Compound & Case & Method & Remark & Result \\
\hline
aqueous reaction HF + H15FSi10 (SMILES F[Si]12[SiH2][SiH]3[SiH2][SiH]([SiH2][SiH]([SiH2]3)[SiH2]1)[SiH2]2) → H16F2Si10 (SMILES F[Si]1(F)[SiH2][SiH]2[SiH2][SiH]([SiH3])[SiH2][SiH]([SiH2]2)[SiH2]1) & 1 M undissociated species in pure water, implicit solvent only & ωB97M-V/SMD//B3LYP-D4 & checked against only a few measurements; the continuum hydrates HF too weakly & Gibbs energy of reaction at 25 °C -88.4 kJ/mol; electronic energy of reaction -114.7 kJ/mol \\
aqueous reaction H3PO4 + Al(OH)2(OAl(OH)2(H2O))(H2O) → P(O)(OH)2(OAl(OH)2(H2O)) + Al(OH)3(H2O) & 1 M undissociated species in pure water, implicit solvent only & LC-ωPBE-D3(BJ)/SMD//B3LYP-D4 & checked against only a few measurements & Gibbs energy of reaction at 25 °C 0.0 kJ/mol \\
the aqueous reaction HF + Si(NH2)3(N(SiH3)2) → SiF(NH2)3 + SiH3(NHSiH3) & undissociated molecules at 1 mol/L in pure water, no explicit solvent & ωB97M-V/C-PCM//B3LYP-D4 & checked against only a few measurements & Gibbs energy of reaction at 25 °C -86.5 kJ/mol \\
aqueous reaction H3PO4 + H10N6OSi4 (SMILES O[Si]12N[SiH]3N[SiH](N[SiH](N3)N1)N2) → H13N6O5PSi4 (SMILES N[SiH]1N[SiH]2N[SiH](N1)N[Si](O)(OP(=O)(O)O)N2) & 1 M undissociated species in pure water, implicit solvent only & r2SCAN-D4/SMD//B3LYP-D4 & checked against only a few measurements & Gibbs energy of reaction at 25 °C -144.5 kJ/mol \\
aqueous reaction HF + H16O2Si10 (SMILES O[Si]1(O)[SiH]2[SiH2][SiH]3[SiH2][SiH]([SiH2]2)[SiH2][SiH]1[SiH2]3) → H17FO2Si10 (SMILES O[Si](O)(F)[SiH]1[SiH2][SiH]2[SiH2][SiH2][SiH2][SiH]([SiH2]2)[SiH2]1) & 1 M undissociated species in pure water, implicit solvent only & ωB97M-V/C-PCM//B3LYP-D4 & checked against only a few measurements & Gibbs energy of reaction at 25 °C -108.2 kJ/mol \\
aq. reaction producing AsH$_{2}$Br + InBrCl$_{2}$(H$_{2}$O) from Br$_{2}$ + InCl$_{2}$(AsH$_{2}$)(H$_{2}$O) & 1 M undissociated species in pure water, implicit solvent only & PBE0-D3(BJ)/SMD//B3LYP-D4 & checked against only a few measurements & Gibbs energy of reaction at 25 °C -181.8 kJ/mol \\
aq. reaction producing Ge(OH)$_{3}$(OOH) + SH(GeH$_{3}$) from H$_{2}$O$_{2}$ + Ge(OH)$_{3}$(SGeH$_{3}$) & 1 M undissociated species in pure water, implicit solvent only & PBE0-D3(BJ)/SMD//B3LYP-D4 & checked against only a few measurements & Gibbs energy of reaction at 25 °C 31.0 kJ/mol \\
aq. reaction producing SiHF(SiH$_{3}$)$_{2}$ + GeH$_{4}$ from HF + SiH(GeH$_{3}$)(SiH$_{3}$)$_{2}$ & 1 M undissociated species in pure water, implicit solvent only & ωB97M-V/SMD//B3LYP-D4 & checked against only a few measurements; the continuum hydrates HF too weakly & Gibbs energy of reaction at 25 °C -77.3 kJ/mol; electronic energy of reaction -67.2 kJ/mol \\
aq. reaction producing SiH$_{3}$(NH$_{2}$) + SiF(OH)(OSiH$_{3}$)$_{2}$ from HF + Si(OH)(OSiH$_{3}$)$_{2}$(NHSiH$_{3}$) & 1 M undissociated species in pure water, implicit solvent only & ωB97M-V/C-PCM//B3LYP-D4 & checked against only a few measurements & Gibbs energy of reaction at 25 °C -69.2 kJ/mol \\
aq. reaction producing P(O)(OH)$_{2}$(OGeH$_{2}$SiH$_{3}$) + SiH$_{4}$ from H$_{3}$PO$_{4}$ + GeH$_{2}$(SiH$_{3}$)$_{2}$ & 1 M undissociated species in pure water, implicit solvent only & PBE0-D3(BJ)/SMD//B3LYP-D4 & checked against only a few measurements & Gibbs energy of reaction at 25 °C -0.7 kJ/mol \\
aqueous reaction H10N6Si4 (SMILES N1[SiH]2N[SiH]3N[SiH]1N[SiH](N2)N3) + H2O → H12N6OSi4 (SMILES N[SiH]1N[SiH]2N[SiH](O)N[SiH](N1)N2) & 1 M undissociated species in pure water, implicit solvent only & ωB97M-V/C-PCM//B3LYP-D4 & checked against only a few measurements & Gibbs energy of reaction at 25 °C -88.5 kJ/mol \\
aq. reaction producing SiF(OH)$_{2}$(SiH$_{3}$) + SiH$_{4}$ from H$_{2}$O + SiF(OH)(SiH$_{3}$)$_{2}$ & 1 M undissociated species in pure water, implicit solvent only & r2SCAN-D4/SMD//B3LYP-D4 & checked against only a few measurements & Gibbs energy of reaction at 25 °C -123.7 kJ/mol \\